P on the Ni site at the (110) twin boundary in MnP-type NiSi, one solute atom per 0.68 nm² | RPBE (remark: not checked against measurements) | E$_{seg}$,min (from a substitutional site in bulk NiSi, negative if bound): -0.50 eV